Computed values

- polar orthorhombic (Pca2_1) Hf0.5Zr0.5O2, La on 6.25% of cation sites, Ti on 3.12% of cation sites, compensating O vacancies on 1.56% of O sites, stress-free, one quasi-random Zr15Hf14La2TiO63 cell, uniform polarization reversal through the tetragonal structure: GGA-PBEsol (remark: the same calculation in r2SCAN+rVV10 missed its lab check; real films switch at far lower fields) theoretical intrinsic coercivity from the steepest slope of the polarization-reversal path, forward 10.8 MV/cm, intrinsic coercive field for backward switching, from the steepest slope of the energy path 6.4 MV/cm
- B-diniobium pentoxide, phosphorus interstitial: HSE06 hybrid DFT (remark: this charge state isn't settled) r_min(P–O), charge state q = +5 1.68 Å, r_min(P–O), charge state q = +4 1.67 Å, r_min(P–O), charge state q = +2 1.57 Å, r_min(P–O), charge state q = -1 1.78 Å
- first transition state in the aqueous cleavage of the Si-Si bond of Si(OH)F2-SiH3 (a cluster model of silicon) by water, 3 further explicit waters, in pure water, associative path; at this point: Si-O forms and 2 H transfers: B3LYP-D4/C-PCM internuclear distance of the scissile Si–Si bond to the leaving group 2.355 Å, magnitude of the imaginary frequency ν‡ 521 1/cm, silicon–oxygen separation along the forming bond 1.810 Å, angle between the forming bond and the leaving-group bond 92 °
- bare Ru(0001), HfI4 adsorbed on a full inhibitor layer of trimethoxy(propyl)silane (bound by Si(nPr)(OMe)3 → SiC6H15O3* + ½ H2; 1.9 per nm²), 1.57 nm² cell: rev-vdW-DF2//r²SCAN+rVV10 (remark: not checked against measurements) energy of molecular adsorption, with negative values meaning bound -0.61 eV
- electron-impact fragmentation of SeOBr2 gas into the cation SeBr2⁺ and the atomic anion O⁻: ωB97M-V//ωB97X-D3(BJ) (remark: not checked against measurements) thermodynamic energy threshold E_thr at 0 K 10.87 eV
- the reaction CCHCHC(CH)CHC* + O* → CCHCHC(C)CHC* + OH* on Rh(111): rev-vdW-DF2 (remark: not checked against measurements) surface reaction energy ΔE, each adsorbate in its own cell 0.14 eV
- manganese–nickel neutral-atom pair in isolation, lowest electronic state found, head-on collision, by centre-of-mass energy: scalar-relativistic MP2 (remark: not checked against measurements; less sure, as one determinant describes the pair poorly; far from CCSD(T), as second order isn't enough) minimum internuclear distance at a collision energy of 10 eV 1.326 Å
- non-crystalline In–Ga–Zn oxide with [In]:[Ga]:[Zn] = 1:1:2, In atom (neighbours O at 2.02, 2.05, 2.10, 2.13 and 2.33 Å; nearest metal Ga at 3.04 Å; 5.16 Å from the defect) at an O vacancy (charge +1; the missing O was bonded to 1 In, 1 Ga and 2 Zn; nearest metals Zn at 1.8 Å, In at 2.0 Å, Zn at 2.3 Å, Ga at 2.5 Å and Zn at 3.2 Å): HSE06 on r²SCAN geometries (remark: not checked against measurements; a learned potential made the glass; it may ionize in a larger cell; this method's Ga and In couplings were 30 to 70% too small in two measured radicals; the isotropic part lacks core polarization; this form is never the stable one in HSE06) isotropic ¹¹⁵In HFCC 98.0 MHz, principal ¹¹⁵In hyperfine coupling constant of least magnitude 96.0 MHz, intermediate-magnitude principal value of the ¹¹⁵In hyperfine tensor 96.0 MHz, ¹¹⁵In HFCC (largest-magnitude principal component) 103 MHz
- surface obtained from bare amorphous HfO2 by removing 0.8 O per nm² and filling the vacated sites with S, 1.20 nm² cell: HSE06//r²SCAN+rVV10 (remark: one patch of a glass that a learned potential made) shift of the vacuum level from the unmodified surface, relative to the potential deep in the slab 0.06 eV
- wurtzite AlN with Mg on 18.8% of the cation sites and compensating vacancies on 6.25% of the N sites, stress-free, one quasi-random Al39Mg9N45 cell: r2SCAN meta-GGA ε⊥^S (static, E ⊥ c) 8.00, static k value along c at fixed strain 9.93
- 4H-carborundum, rhodium interstitial, net spin 1 μB at charge 0 and 0 μB at charge -1: HSE06 hybrid DFT (remark: the carrier changes its orbital on the way; such barriers missed their lab check, and real ones can be far lower) nonradiative hole capture barrier in the Marcus approximation, charge state -1 before capture 0.36 eV
- orthorhombic TiSi2 (titanium disilicide) (space group Fddd), iron atom occupying a silicon lattice site, with a the shortest axis and c the longest: RPBE (remark: not checked against measurements) formation energy above that of the most favorable Fe site, at the Ti-rich extreme where the formation energy of a native defect falls to zero 0.00 eV, formation energy above that of the most favorable Fe site, at the Si-rich extreme where the formation energy of a native defect falls to zero 4.09 eV, formation energy above that of the most favorable Fe site, for chemical potentials at the middle of their allowed range 1.57 eV
- hexagonal scandium ruthenium silicide ScRuSi (space group P-62m), r2SCAN structure: HSE06 + Boltzmann transport with a constant mean free path (remark: the same calculation in r2SCAN missed its lab check; the mean Hall coefficient's sign depends on the scattering that is assumed; so anisotropic that a polycrystal's value can lie far from the mean; numerically unsure, as it hardly conducts in one direction) Hall carrier concentration nH at 295 K (from the magnitude of the mean RH) 0.707 ×10²² cm⁻³
- α-cristobalite SiO2 cut along the (101) plane and hydroxylated to 4.9 Q³ Si–OH groups per nm², etch step (*O)2Si(OH)2 + H2O(g) + NH3(g) → (*O)Si(OH)3 + *OH + NH3(g) (H2O breaking the Si-O back bond, with NH3 as the proton's relay; once the site has reacted with 1 H2O), 1.63 nm² cell: rev-vdW-DF2//r²SCAN+rVV10 (remark: r2SCAN+rVV10 missed its lab check on barriers; a better way to the gas may need less; a higher saddle may lie on the way; the saddle covers only a later part of the step) overall activation barrier including desorption (largest uphill energy difference from any state to a later one) 1.24 eV
- amorphous WO3 surface bearing 4.1 OH groups per square nanometer, a model of the native oxide on W metal, MoO2Cl2 adsorbed on a full inhibitor layer of bis(dimethylamino)dimethylsilane (bound by SiMe2(NMe2)2 + 2 H* → SiC4H13N* + C2H7N; 2.0 per nm²), less one molecule per cell,, 1.46 nm² cell: r²SCAN+rVV10 (remark: one patch of a glass that a learned potential made) shortest distance from the molecule's Cl to the surface's H 1.99 Å, shortest distance from the molecule's O to the surface's W 2.16 Å, shortest distance from the molecule's Mo to the surface's O 1.84 Å, elevation of the precursor's Mo above the highest non-hydrogen atom of the undisturbed layer -1.4 Å, net Bader charge of the adsorbed molecule -0.33 e
- wurtzite ZnO (space group P63mc), La on Zn's site, charge +1, no free-carrier scattering, 1e20 defects/cm³: PBEsol (partly with r²SCAN force constants) + T-matrix and Boltzmann transport (remark: the same calculation in r2SCAN missed its lab check on dopants that give free carriers; the defect's scattering is probably a little low; the longest shear waves are probably too slow) mean phonon relaxation rate due to defect scattering at 0.5 THz 0.26 ns⁻¹, mean phonon relaxation rate due to defect scattering at 1 THz 6.6 ns⁻¹
- wz-GaN:Mg,Si with 8.33% Mg and 8.33% Si as percentages of all cation sites, stress-free, one quasi-random Ga40Mg4Si4N48 cell, single domain: GGA-PBEsol (remark: the same calculation in r2SCAN+rVV10 missed its lab check) piezoelectric charge constant d33 3.0 pm/V, piezoelectric charge constant d31 -1.6 pm/V, piezoelectric charge constant d15 -3.4 pm/V, d33,f piezo coefficient of a clamped thin film (c-axis direction) 2.18 pm/V
- clean NiAl(110) slab, surface Ni atom (bonded to H, 6 Al and 4 Ni; 0.2 Å below the adsorbate-free surface's top heavy atom; one of 2 alike) beside reacted HBr (split into Br (on Al and Ni) and H (on Ni)), coverage 1.08 per nm²: r²SCAN on r²SCAN+rVV10 geometries (remark: other products may be lower) initial-state Bader charge of Ni (no core hole) -1.46 e, Bader charge on core-ionised Ni, counting the hole's positive charge -0.69 e
- gas-phase dissociative ionization e⁻ + As(NMe2)3 → As(NMe2)2⁺ + NMe2 + 2 e⁻: B2GP-PLYP-D3(BJ)//ωB97X-D3(BJ) (remark: not checked against measurements) thermodynamic energy threshold E_thr at 0 K 8.18 eV
- one Ru atom on free-standing pristine hexagonal bilayer SiO2, where it lands, in a periodic sheet of 84 atoms: HSE06+rVV10 on r²SCAN+rVV10 geometries HOMO energy relative to the vacuum level on the atom's side -5.46 eV, lowest unoccupied eigenvalue aligned to the electrostatic vacuum potential on the atom's side -2.78 eV
- the gas-phase silylation SiH(CH3)3 + SiH4 → CH3SiH(CH3)SiH3 + CH4: PW6B95-D3(BJ)//ωB97X-D3(BJ) (remark: not checked against measurements) ΔH_rxn at 298 K -1.8 kJ mol⁻¹
- Mo (space group Im-3m), step along [001] on the (110) surface, unreconstructed, one layer high, from the vicinal (210) surface with terraces 6.6 Å wide: r²SCAN+rVV10 on rescaled PBEsol geometries (remark: this method missed its lab check) step energy per repeat unit along the edge 732 meV, step energy per unit length 232.4 meV/Å
- strontium–bismuth neutral-atom pair in isolation, lowest electronic state found: scalar-relativistic r²SCAN energy difference ΔE between the second-lowest and lowest electronic configurations found at a separation of 2.8 Å 0.53 eV
- diamond cubic elemental silicon (space group Fd-3m), indium at a substitutional site neighboring a vacancy, charge -1, spin 1, about D3d symmetry, nucleus: Si with 4 Si at 2.35 to 2.36 Å, 3.91 Å from the atom with the most spin, mean of 12 alike: r²SCAN on HSE06 geometries (remark: rough, as it's sensitive to the k-mesh; the isotropic part lacks core polarization) Si-29 contact hyperfine constant -5.61 MHz, axial component b of the ²⁹Si hyperfine tensor (A∥ = a + 2b) -1.33 MHz